DFT results

gaseous tetrachlorooxomolybdenum (MoOCl4), O atom (bonded to Mo), isolated molecule by all-electron r2SCAN ΔSCF on r2SCAN+rVV10 geometries (remark: its lab check passed, but lacked some of these elements) => O 1s XPS peak shift in binding energy, referenced to O with 2 bonded H neighbours in H2O vapour -0.77 eV
Sn diffusion along the coincident-site Rh(111)/SiO2(0001) heterointerface (O-terminated α-quartz SiO2), 13:4 heterointerface supercell, azimuthal angle 13.9°, misfit strain of -1.5% and -1.5% accommodated in SiO2 by GGA-PBEsol (remark: the same calculation in r2SCAN missed its lab check; an idealized interface) => substitutional tin energy relative to the most stable tin state there 0.00 eV, energy of the Sn–vacancy complex on Rh sites above the most stable Sn configuration there 0.32 eV
amorphous InGaZnO_x (In/Ga/Zn molar ratio 1/1/4), In atom (bonded to 4 O; to 5 O without the defect; 2.14 Å from the defect) at an O vacancy (charge 0; the missing O was bonded to 1 In, 1 Ga and 2 Zn; nearest metals Ga at 1.6 Å, Zn at 1.7 Å, In at 2.1 Å, Zn at 2.6 Å and Ga at 3.3 Å) by HSE06 on r2SCAN geometries (remark: such values missed their lab check, which had only other elements; a learned potential made the glass) => ¹¹⁵In quadrupolar coupling constant C_Q 234 MHz
NH3 adsorbed on Ru(10-15) precovered with 1.8 acac per nm², 1.69 nm² cell, acac: acetylacetonate by r2SCAN+rVV10//rev-vdW-DF2 (remark: the same calculation in rev-vdW-DF2 missed its lab check on clean surfaces; the clean surface's cell may differ in width) => shift in adsorption energy vs. the clean surface (positive if weaker) -0.35 eV
V_O near the interface of orthorhombic HfO2 with its (100) face on amorphous SiO2, at a depth of 0.3 Å in orthorhombic HfO2, measured from interface 1 by TASK (remark: one site in one model; includes a wider rearrangement of the stack; the same calculation in HSE06 missed its lab check) => trap energy above the o-HfO2 valence band maximum, +2/0 transition 3.66 eV
amorphous InGaZnO_x (In/Ga/Zn molar ratio 2/1/3), In atom (with a share of the trapped electrons; neighbours O at 2.14, 2.16, 2.22 and 2.56 Å; nearest metal Zn at 2.81 Å; 1.44 Å from the defect) at an O vacancy (charge 0; the missing O was bonded to 1 In and 3 Zn; nearest metals In at 1.4 Å, Zn at 1.9 Å, Zn at 2.0 Å, Zn at 2.2 Å and Zn at 3.2 Å) by r²SCAN (remark: not checked against measurements; a learned potential made the glass; with the core hole its sign may differ) => In 1s binding energy shift in the initial-state approximation, relative to the In mean in the pristine film 0.42 eV, initial-state indium 1s core-electron binding energy minus that of the same atom without the defect 0.34 eV
adsorbed H2O + adsorbed Cl → adsorbed HCl + adsorbed OH on Al-terminated Ni2Al3(10-11) by RPBE//rev-vdW-DF2 (remark: not checked against measurements) => reaction energy at infinite separation of the adsorbed species 0.67 eV
amorphous In-Ga-Zn oxide (In:Ga:Zn = 1:2:1), In atom (bonded to 6 O; to 5 O without the defect; 3.60 Å from the defect) at an O vacancy holding one H (charge +1; as H on metal; the missing O was bonded to 1 In and 2 Ga; nearest metals Ga at 1.9 Å, In at 2.1 Å, Ga at 2.4 Å, Zn at 2.8 Å and In at 3.6 Å) by r²SCAN (remark: not checked against measurements; a learned potential made the glass; without the cell's charged background, about 0.2 eV higher per unit of positive charge; with the core hole its sign may differ) => In 1s binding energy shift in the initial-state approximation, relative to the In mean in the pristine film 0.05 eV, initial-state indium 1s core-electron binding energy minus that of the same atom without the defect 0.32 eV
ZnO (zinc oxide) (space group P6_3mc), wurtzite, uniaxial compression along [10-10], all other stress components relaxed by GGA-PBEsol => true stress in compression at 0.8% strain 0.90 GPa, true stress in compression at 2% strain 2.24 GPa, true stress in compression at 4% strain 4.28 GPa, true stress in compression at 6% strain 6.24 GPa, true stress in compression at 8% strain 7.87 GPa, true stress in compression at 10% strain 9.25 GPa
gaseous MnCp(C2H4)(CO)2⁺, doublet, cation of: dicarbonyl(cyclopentadienyl)(ethylene)manganese by ωB97X-D3(BJ) => distance from the Mn centre to the nearest ligand C atom 1.863 Å, max. central atom-ligand distance d(Mn-C) 2.267 Å, C–Mn–C angle 88 deg, smallest C-Mn-C2H4 angle 94 degrees, largest C-Mn-C2H4 angle 96 degrees, minimum C–Mn–Cp angle 119 deg
Al (aluminum) (space group Fm-3m), F-H complex (off-center substitutional F at the Al site, interstitial H), separated by 2.66 Å, 1 host atom adjacent to both, 3 Al around F, 4 Al around H, 108-site supercell by PBEsol on rescaled r2SCAN geometries (remark: not checked against measurements; may include binding to the vacancy beside F; the interaction reaches far, so further shells and periodic images may matter) => binding energy E_b (positive values indicate an attractive interaction) 0.013 eV
aqueous conversion of [Hf(C2H3O2)2(OH)3(H2O)]⁻ (pentagonal bipyramidal, singlet, ligand bound by 3 carboxyl O) to [Hf(C2H3O2)2(OH)3(H2O)]⁻ (octahedral, singlet, ligand bound by 2 carboxyl O), ligand, in any protonation state: acetate by ωB97M-V/SMD//B3LYP-D4 with no outer waters (remark: not checked against measurements) => ΔG⦵ at 25 °C -5.5 kJ/mol
m-hafnium oxide, C_O-Sr_Hf, charge +2, on the O site with 3 Hf at 2.04 to 2.14 Å, atom: Sr with 7 O at 2.27 to 3.00 Å, part of the defect by r²SCAN => ground-state partial charge on strontium from Bader analysis 1.60 e
one Se atom on free-standing monolayer h-BN with a 21.8° tilt boundary of pentagons and heptagons, with N-N bonds, the relaxed defect's two sides differ, and one is called the upper by r2SCAN+rVV10 (remark: bonds of the sheet break open; the atom probably desorbs more easily than it passes) => zero-point correction to the barrier to pass through the sheet from where it lands (from above) 0.00 eV
V_O defect in the interface region of HfO2 on GaN(0001), 1.5 Å deep in a-HfO2 on N-face GaN (000-1), interface 2, 3 Hf neighbours, Fermi level at the GaN valence-band maximum, chemical potential from the O2 molecule by HISS (remark: one site in one model; a nearby site is lower; a lower state of another sort isn't counted; the defect moves or rebonds away from this site; a lower structure may be missing; not checked against measurements) => E_f (q = +2) 3.15 eV
β-ZrF4(100) + 1 ZrF4 unit, reaction ZrI3* + F* + HI(g) → ZrI4* + HF(g) at the added Zr atom (originally bonded to 6 F), 1.54 nm² slab cell by HSE06-D3(BJ)//r2SCAN+rVV10 (remark: not checked against measurements) => reaction energy of the ligand's uptake 0.55 eV
Si (silicon), Pt_Si-Li_i, charge -1, spin 1, about Cs symmetry, nucleus: Si with 1 Pt at 2.35 Å, 3 Si at 2.35 to 2.40 Å and 1 Li at 2.69 Å, 2.35 Å from the atom with the most spin, mean of 2 alike by PBEsol on HSE06 geometries (remark: the ground state is unsure; sensitive to the k-mesh) => spin density integrated over the atom's Voronoi cell 0.136 electrons
amorphous In-Ga oxide (In:Ga = 2:1), O atom (bonded to 2 In and 1 Ga at 1.93 to 2.13 Å), defect-free, quenched sample 8 by HSE06 on r2SCAN geometries (remark: such values missed their lab check; a learned potential made the glass) => ¹⁷O NMR quadrupolar coupling parameter C_Q 5.86 MHz
near-interface C dangling bond (Si3 backbonds) + NH2, SiO2 on polar 4H-SiC, 1.0 Å inside 4H-SiC from interface 2, SiO2/4H-SiC on the (000-1) C face by HSE (remark: one site in one model; its depth differs with its charge; this method missed its lab check) => Fermi-contact term A_iso for N-14, atom of highest spin density, q = +1 25.4 MHz
antipolar orthorhombic Hf0.5Zr0.5O2 (Pbca) with 3.12% N substitution on the anion sublattice and 1.56% compensating vacancies on the O sublattice, lattice-matched to the polar phase's (001) plane under 0% biaxial strain, own minimum-energy orientation, cation disorder from a single Hf16Zr16O61N2 SQS by GGA-PBEsol (remark: not checked against measurements) => minimum pseudocubic lattice parameter 5.036 Å, second-longest pseudocubic lattice parameter 5.067 Å, longest pseudocubic lattice constant 5.239 Å
amorphous InGaZnO_x (In/Ga/Zn molar ratio 3/1/2), O atom (bonded to 2 In and 2 Ga; 3.27 Å from the defect) at an O vacancy (charge +2; the missing O was bonded to 1 In, 2 Ga and 1 Zn; nearest metals Zn at 2.2 Å, Ga at 2.3 Å, Ga at 2.4 Å, In at 2.5 Å and Zn at 3.4 Å) by HSE06 on r2SCAN geometries (remark: such values missed their lab check; a learned potential made the glass) => ¹⁷O NMR quadrupolar coupling parameter C_Q 3.22 MHz
bare (110) face of In0.5Ga0.5As, O atom (bonded to Ru, and to Ga and In of the surface) of intact adsorbed RuO4, at a coverage of 0.69/nm² by r2SCAN ΔSCF on r2SCAN+rVV10 geometries (remark: its lab check passed, but had no case like this; the alloy is an ordered stand-in; a bond of the surface opens; less sure, as electrons probably drifted into a level that the hole pulls down) => E_B(O 1s) (adsorbate-free surface E_vac = 0, calibrated to one experimental line) 535.19 eV
amorphous InGaZnO4 with 6.9 OH per nm², band of the bend of OH bonded to two Zn (one mode per cell) at the reacting site before the step O-H* + SiH3(NiPr2) → O-SiH3* + HNiPr2, 1.2 nm² cell by GGA-PBEsol (remark: not checked against measurements; one small patch, and a learned potential made the glass; rough, from few k-points) => integrated IR absorption intensity per cell, summed over both in-plane polarisations 160 km/mol
Si2N2O (space group Cmc21), Ge on Si's site, charge -2 by r²SCAN (remark: such values missed their lab check; metastable, as the same atoms form a lower defect) => initial-state O 1s core-level binding energy shift relative to the pristine crystal for an atom 3.8 Å from the defect center -0.98 eV
wurtzite GaN (space group P63mc), B on Ga's site next to Mn on Ga's site, charge 0, spin 2, about C1 symmetry, nucleus: Mn with 4 N at 1.98 to 2.00 Å, part of the defect and with the most spin by r2SCAN on HSE06 geometries (remark: not checked against measurements) => e²Qq/h (⁵⁵Mn) -19.7 MHz
single adatom of Fe at a step of type A (square microfacet) on Pt(111) by transition-state theory on RPBE with PBEsol's prefactor (remark: the same calculation in r2SCAN+rVV10 missed its lab check on barriers) => step-down hop rate per path at 25 °C 16000 s⁻¹, step-down hop rate per path at 100 °C 730000 s⁻¹, step-down hop rate per path at 250 °C 5.8e+07 s⁻¹, step-down hop rate per path at 400 °C 6.6e+08 s⁻¹
amorphous gallium-zinc oxide (1:1 Ga:Zn), O atom (neighbours Ga at 1.84 Å (which has 4 O), Ga at 1.86 Å (4 O), Ga at 1.94 Å (3 O); 3.18 Å from the defect) at an O vacancy (charge 0; the missing O was bonded to 2 Ga and 1 Zn; nearest metals Zn at 1.6 Å, Ga at 1.6 Å, Ga at 2.7 Å, Zn at 3.7 Å and Ga at 3.7 Å) by r2SCAN with half a core hole (remark: such values missed their lab check; a learned potential made the glass) => defect-induced shift of the same atom's O K-edge onset -0.61 eV, O K-edge XAS centroid shift vs. the same atom in the defect-free structure -0.07 eV
free-standing Hf0.5Zr0.5O2 slab (parent phase: tetragonal P42/nmc, orientation: (101), cation layers: 6), Miller indices w.r.t. a = 3.6, b = 3.6, c = 5.2 Å, alternating Hf/Zr planes, clean, 1 V_O and 2 Sc_Hf per 45 Å², subsurface dopants (cation layer 2) by r2SCAN+rVV10 (remark: not checked against measurements; the doped film is only metastable; the k-mesh can miss a band edge) => ionization energy of the surface near the dopants 6.17 eV, ionisation potential of the surface furthest from the dopants 7.15 eV, electron affinity (E_vac − E_C), near-dopant face 1.87 eV, electron affinity of the far surface 2.84 eV, computed E_gap (counting any surface states) 4.30 eV
amorphous InGaZnO_x (In/Ga/Zn molar ratio 2/3/1), O atom (bonded to 2 In and 1 Ga; 3.39 Å from the defect) at an O vacancy (charge +2; the missing O was bonded to 1 In and 2 Ga; nearest metals In at 1.9 Å, Ga at 2.5 Å, Ga at 2.6 Å, Ga at 3.0 Å and Ga at 3.3 Å) by r²SCAN (remark: such values missed their lab check; a learned potential made the glass) => ¹⁷O NMR quadrupolar coupling parameter C_Q 5.69 MHz, electric field gradient asymmetry parameter 0.23
antipolar orthorhombic (Pbca) Hf0.5Zr0.5O2 co-doped with 3.12 cat.% Si and 3.12 cat.% Ce, cell and ions relaxed to zero stress, single Hf15Zr15SiCeO64 SQS cell by GGA-PBEsol (remark: not checked against measurements) => minimum pseudocubic lattice parameter 5.010 Å, second-longest pseudocubic lattice parameter 5.070 Å, longest pseudocubic lattice constant 5.226 Å
prereactive complex in the gas-phase abstraction reaction of Ta(CH3)3Cl2 with CF3 forming Ta(CH2)(CH3)2Cl2 and CHF3, calculated as a doublet by PBE0-D3(BJ)//ωB97X-D3(BJ) (remark: not checked against measurements) => ΔH_298 with respect to the isolated reactants -4.2 kJ/mol
amorphous InGaZnO_x (In/Ga/Zn molar ratio 5/1/6), O atom (bonded to 3 In at 2.09 to 2.13 Å), defect-free quenched configuration #6 by HSE06 on r2SCAN geometries (remark: such values missed their lab check; a learned potential made the glass) => ¹⁷O NMR quadrupolar coupling parameter C_Q 4.53 MHz